Simulation summary

1. HgZr2ScN (P4/mmm, No. 123): PET-OMat-S (machine-learned potential) shear modulus (VRH average) 74.99 GPa, VRH Young's modulus 189.5 GPa, elastic stiffness constant C11 258.8 GPa, elastic stiffness constant C12 83.29 GPa, elastic stiffness constant C13 74.66 GPa, elastic stiffness constant C33 222.6 GPa